First-principles data

compound & system & functional & remark & result \\
\hline
Li-Ta codoped zincblende AlN with 16.7% and 16.7% of the cations replaced, respectively & fully relaxed, single Al32Li8Ta8N48 SQS & r2SCAN+rVV10 & not checked against measurements & lattice constant a 4.469 Å \\
zinc blende AlN with Hf on 2.08% of the cation sites and C on 2.08% of the anion sites & stress-free, one quasi-random Al47HfCN47 cell & r2SCAN+rVV10 & not checked against measurements & lattice constant a 4.382 Å \\
ZnO in the NaCl (B1) structure containing 16.7% manganese on the metal sites & fully relaxed, single Zn40Mn8O48 SQS & LDA & not checked against measurements & lattice constant a 4.237 Å \\
rs-GaN with 12.5 cation% Zn and 4.17 cation% W & fully relaxed, single Ga40Zn6W2N48 SQS & r2SCAN+rVV10 & not checked against measurements & lattice constant a 4.240 Å \\
layered hexagonal phase of AlN with an yttrium cation fraction of 33.3%, constrained to stay flat & on a wurtzite-phase (0001) template at -2% epitaxial strain, single quasirandom Al32Y16N48 supercell & LDA & not checked against measurements & lattice constant a 3.258 Å; lattice constant c 5.005 Å \\
AlN with dual cation substitution by Zn (16.7%) and Ti (16.7%) in the layered-hexagonal (h-BN-type) phase, layers held planar & on a wurtzite-phase (0001) template at -1% epitaxial strain, single quasirandom Al32Zn8Ti8N48 supercell & LDA & not checked against measurements & lattice constant a 3.111 Å; lattice constant c 4.510 Å \\
zinc-blende ZnO doped with 8.33% Li on the cation sublattice and compensated by 4.17% vacancies on the O sublattice & fully relaxed, single Zn44Li4O46 SQS & GGA-PBEsol & not checked against measurements & lattice constant a 4.554 Å \\
(001) superlattice composed of the perovskites BaTiO3 and BaZrO3 & 3/1 SL, zero-stress cell, space group 26 (Pmc2₁), pseudocubic frame, a ≤ b & GGA-PBEsol & not checked against measurements & lattice constant a 4.081 Å; lattice constant b 4.081 Å; lattice constant c 3.989 Å; volume per formula unit 66.44 Å³; mean bond angle at the anions that join octahedra 170.4 degrees; largest deviation of a cell angle from 90° 0.3 degrees \\
polar orthorhombic (Pca21) HfO2 with Sc on 3.12% of the cation sites and P on 3.12% of the cation sites & stress-free, one quasi-random Hf30ScPO64 cell & GGA-PBEsol & not checked against measurements & lattice constant a 5.235 Å; lattice constant b 5.017 Å; lattice constant c 5.049 Å \\
Mg-Mo codoped zincblende AlN with 6.25% and 2.08% of the cations replaced, respectively & fully relaxed, single Al44Mg3MoN48 SQS & GGA-PBEsol & not checked against measurements & lattice constant a 4.404 Å \\
AlN with dual cation substitution by Zn (16.7%) and Si (16.7%) in the layered-hexagonal (h-BN-type) phase, layers held planar & on a wurtzite-phase (0001) template at +1% epitaxial strain, single quasirandom Al32Zn8Si8N48 supercell & r2SCAN+rVV10 & not checked against measurements & lattice constant a 3.129 Å; lattice constant c 4.496 Å \\
Pb-doped SrTiO3 perovskite (6 Pb replacing Sr per 8 f.u.) & one quasirandom cell at its zero-stress lattice parameters, P4mm space group, pseudocubic axes ordered a ≤ b ≤ c & r2SCAN+rVV10 & not checked against measurements & lattice constant a 3.892 Å; lattice constant b 3.892 Å; lattice constant c 4.081 Å; volume per formula unit 61.82 Å³; mean bond angle at the anions that join octahedra 168.5 degrees \\
180° polarization domain wall on (11-20) in wurtzite-structure Zn0.833Be0.167O & armchair IDB, one random alloy configuration, 240 sites & r2SCAN+rVV10 & - & lattice constant a (of a single domain) 3.132 Å; lattice constant c (of a single domain) 5.058 Å \\
rutile TiO2 with 2 Al for Ti and 1 O vacancy in 8 formula units & lowest arrangement found, (110) film strained 50% of the way to the lattice of SnO2, space group P1, the ideal rutile cell's axes a ≤ b & r2SCAN+rVV10 & not checked against measurements; the film keeps a shear from its dopants' order & lattice constant a 4.533 Å; lattice constant b 4.541 Å; lattice constant c 3.078 Å \\
polar orthorhombic (Pca21) HfO2 with Ba on 6.25% of the cation sites and W on 6.25% of the cation sites & fully relaxed, single Hf28Ba2W2O64 SQS & LDA & not checked against measurements & lattice constant a 5.209 Å; lattice constant b 5.035 Å; lattice constant c 5.053 Å \\
anatase-based superlattice with TiO2 and HfO2 layers parallel to the (100) plane & 2 and 2 cation planes in turn, stress-free, space group Pmna, the ideal anatase cell's axes & LDA & not checked against measurements; functionals give different space groups & lattice constant a 3.825 Å; lattice constant b 3.886 Å; lattice constant c 10.032 Å; volume per formula unit 37.28 Å³ \\
Al0.75Sc0.25N in the flat-layer P6_3/mmc-type hexagonal structure (planarity imposed), cation sites 6.25% occupied by Zr and 2.08% vacant for charge neutrality & on a wurtzite-phase (0001) template at +2% epitaxial strain, single quasirandom Al32Sc12Zr3N48 supercell & r2SCAN+rVV10 & not checked against measurements & lattice constant a 3.341 Å; lattice constant c 4.411 Å \\
perovskite SrZrO3 with 1 Ca for Zr and 1 O vacancy in 8 formula units & lowest arrangement found, stress-free, space group P1, pseudocubic axes a ≤ b ≤ c & r2SCAN+rVV10 & not checked against measurements & lattice constant a 4.104 Å; lattice constant b 4.125 Å; lattice constant c 4.126 Å; volume per formula unit 69.85 Å³; mean bond angle at the anions that join octahedra 154.6 degrees; largest deviation of a cell angle from 90° 0.5 degrees \\
layered hexagonal phase of GaN with an indium cation fraction of 8.33%, constrained to stay flat & on a wurtzite-phase (0001) template at -2% epitaxial strain, single quasirandom Ga44In4N48 supercell & r²SCAN & not checked against measurements & lattice constant a 3.150 Å; lattice constant c 5.719 Å \\
GaN with dual cation substitution by Be (25%) and Si (25%) in the layered-hexagonal (h-BN-type) phase, layers held planar & fully relaxed, single Ga24Be12Si12N48 SQS & r2SCAN+rVV10 & not checked against measurements & lattice constant a 3.109 Å; lattice constant c 4.737 Å \\
rs-GaN with 25 cation% Mg and 8.33 cation% W & fully relaxed, single Ga32Mg12W4N48 SQS & r2SCAN+rVV10 & not checked against measurements & lattice constant a 4.262 Å \\
GaN with dual cation substitution by Be (4.17%) and Si (4.17%) in the layered-hexagonal (h-BN-type) phase, layers held planar & fully relaxed, single Ga44Be2Si2N48 SQS & r2SCAN+rVV10 & not checked against measurements & lattice constant a 3.268 Å; lattice constant c 4.715 Å \\
Hf0.5Zr0.5O2:(Gd,F) in the polar Pca2₁ phase, 12.5% cation-site Gd and 6.25% anion-site F & fully relaxed, single Hf14Zr14Gd4O60F4 SQS & GGA-PBEsol & not checked against measurements & lattice constant a 5.281 Å; lattice constant b 5.085 Å; lattice constant c 5.121 Å \\
rs-ZnO with 25 cation% Na and 25 cation% Sc & fully relaxed, single Zn24Na12Sc12O48 SQS & GGA-PBEsol & not checked against measurements & lattice constant a 4.387 Å \\